Computed values

formula, space group, system, theory, remark, result
Sn₂Pt₂Se₅S₃, -, freestanding sheet, PBEsol, -, harmonic mean of the directional hole effective masses 0.398 m_0; E_mix (reference: SnPtS₄ and SnPtSe₄ sheets of the same type) 12.17 meV/atom
Ga₃AlB₂P₆, #8, -, PBE, -, harmonic mean of the directional hole effective masses 0.268 m_0; GH 66.60 GPa; isotropic Young's modulus in the Voigt–Reuss–Hill (VRH) scheme 162.1 GPa; frequency of the highest optical mode at Γ in the computed cell 650.4 cm-1; mixing energy relative to GaBP₂ and GaAlP₂ in the R3m structure -1.727 meV/atom
Y4Ga3AlN8, Pm, -, LAK, -, harmonic mean of the directional hole effective masses 1.869 m_0
ordered Hf₀.₇₅Ti₀.₂₅S₂, #10, -, LDA, -, harmonic mean of the directional hole effective masses 0.652 m_0
ZnCdHg₁₀Te₁₂, #1, -, PBEsol, -, harmonic mean of the directional hole effective masses 0.518 m_0; mixing energy relative to CdHg₅Te₆ and ZnHg₅Te₆ in the P1 structure 0.633 meV/atom
AlIn₃GaP₃As₂, #6, -, PBEsol, doubtful: the gap is so narrow that the bands may be inverted, harmonic mean of the directional hole effective masses 0.119 m_0
AlInO₃, #161, -, PBE, -, harmonic mean of the directional hole effective masses 2.682 m_0; GH 94.42 GPa; isotropic Young's modulus in the Voigt–Reuss–Hill (VRH) scheme 238.5 GPa; frequency of the highest optical mode at Γ in the computed cell 656.2 cm-1; mixing energy relative to In₂O₃ and Al₂O₃ in the R-3c structure 54.30 meV/atom; VRH Poisson's ratio 0.263
ScGaAl2O6, R3, -, PBEsol, doubtful, harmonic mean of the directional hole effective masses 1.121 m_0
KLaSi₂O₆, #31, -, PBEsol, doubtful, harmonic mean of the directional hole effective masses 4.164 m_0
ordered Mg₀.₅Zn₀.₅Cl₂, #10, -, GLLB-SC, -, harmonic mean of the directional hole effective masses 1.486 m_0
Pb10S8TeSe, P-1, -, PBE, doubtful, harmonic mean of the directional hole effective masses 0.152 m_0
magnesium antimonate (MgSb₂O₆), #12, -, PBE, doubtful, harmonic mean of the directional hole effective masses 0.895 m_0
In3TeSeS, Cm, -, LDA, doubtful: the gap is so narrow that the bands may be inverted, harmonic mean of the directional hole effective masses 0.085 m_0
ZrGeSi₄N₈, #216, -, PBEsol, -, harmonic mean of the directional hole effective masses 1.578 m_0; GH 135.5 GPa; isotropic Young's modulus in the Voigt–Reuss–Hill (VRH) scheme 346.1 GPa; frequency of the highest optical mode at Γ in the computed cell 1020 cm-1; mixing energy relative to GeSi₂N₄ and ZrSi₂N₄ in the Fd-3m structure 25.50 meV/atom; VRH Poisson's ratio 0.277
Mg₃ZnSn₂O₈, #166, -, PBE, doubtful, harmonic mean of the directional hole effective masses 1.948 m_0
Al4AsP3, P-43m, -, LDA, -, harmonic mean of the directional hole effective masses 0.299 m_0
CsRbCd₂Br₆, #225, -, AM05, doubtful, harmonic mean of the directional hole effective masses 1.190 m_0
YLuSc₂O₆, #146, -, PBEsol, doubtful, harmonic mean of the directional hole effective masses 1.903 m_0
AlBP₂, #26, -, PBE+D3(BJ), -, harmonic mean of the directional hole effective masses 0.400 m_0
Ge₂Bi₂Te₅, #8, -, PBE, doubtful: the gap is so narrow that the bands may be inverted, harmonic mean of the directional hole effective masses 0.240 m_0
LiO₄I, #88, "freestanding sheet, 1 ML", PBEsol+D3, -, harmonic mean of the directional hole effective masses 2.497 m_0
HfZrBr3Cl5, P1, -, PBE+D3(BJ), doubtful, harmonic mean of the directional hole effective masses 3.210 m_0
ZnCdIn₄O₈, #216, -, r2SCAN, doubtful, harmonic mean of the directional hole effective masses 2.808 m_0
MgZnGe₂O₆, #146, -, PBEsol, doubtful, harmonic mean of the directional hole effective masses 2.198 m_0